Calculated properties

According to ωB97M-V//ωB97X-D3(BJ), gaseous Co(SiH3)(CO)3 (name: tricarbonyl(silyl)cobalt) has a fraction of the rearranged anion's excess-electron orbital lying outside the occupied free-atom shells of 5 % and a √⟨r²⟩ for the orbital holding the added electron in the rearranged anion of 2.0 Å.